## GaAlNBi (Pmn21, orthorhombic)
HSE06+D3(BJ) results
calculated band gap: 0.00 eV

## PdTa (P4/nmm, tetragonal), (001)-plane biaxial strain: -1.5%
HSE06 results
calculated band gap: 0.00 eV

## NaBrF6 (R-3m, rhombohedral)
PBEsol results
density: 3.270 g/cm³
mean distance to the nearest neighbour: 1.991 Å
lattice constant a: 7.447 Å
lattice constant c: 6.879 Å
mean distance from the Na site to its 12 nearest neighbours: 2.773 Å

## MnGaLi2Se4 (P2/m, monoclinic), spin-polarized, FM
HSE06 results
magnetic moment: 0.50 μB per atom

## Al2In4P5As (P3m1, trigonal), (0001)-plane biaxial strain: +1.6%, cell clamped out of plane
PET-OMAD-S (machine-learned potential) results
energy relative to the unstrained cell: 5.958 meV/atom
mean in-plane stress, positive in tension: 2.403 GPa

## Ga6P2BiSb3 (P3m1, trigonal)
PBEsol results
volume: 26.1 Å³ per atom

## Ta7Nb3 (C2/m, monoclinic)
LDA results
density of states within about 0.2 eV of the Fermi level: 1.400 states/eV per atom

## Hf2TiPd2Ni2Sb4 (Pm)
PBEsol results
volume: 18.6 Å³ per atom

## Al2Cu3CoHf2 (P3m1, trigonal), uniaxial strain ε = -1.6% along [11-20]
MACE-MPA-0 (machine-learned potential) results
energy relative to the unstrained cell: 2.164 meV/atom
uniaxial stress, positive in tension: -2.844 GPa

## LuSeO3F (P-1), -0.5% biaxial strain in the (001) plane
PBEsol results
calculated band gap: 3.95 eV

## BiSnLi8Ba4As6 (I-42m, tetragonal)
r2SCAN results
density of states within about 0.4 eV of the Fermi level: 0.385 states/eV per atom

## NbZrSi2Sb2 (P4mm, tetragonal)
MS-PBEl results
formation energy: -0.53 eV per atom

## MoWO6 (R3m, rhombohedral), (0001)-plane biaxial strain: -1%
HSE06 results
strain normal to the (0001) plane: 0.919 %

## Ga3In5Sb8 (C2/m, monoclinic)
SevenNet-0 (machine-learned potential) results
remark: without LO-TO splitting
highest zone-center phonon: 111 cm⁻¹

## Cd3S2Se (R3m, rhombohedral)
r²SCAN+SOC results
volume: 26.5 Å³ per atom

## MnPd2Ga (Fm-3m)
HSE06 results
calculated band gap: 0.00 eV